A two-dimensional crystal of Mn2Ga2Se5 (manganese gallium selenide) was studied in rVV10 (remark: not the ground state), where its DOS near E_F (about ±0.2 eV) equals 0.280 states/eV per atom and its highest spin moment of any atom equals 4.260 μB.
A two-dimensional crystal of Co2AsTe2 (2L, parallel orientation, Te eclipsing Te) was studied in OFR2, where its DOS near E_F (about ±0.2 eV) equals 0.517 states/eV per atom.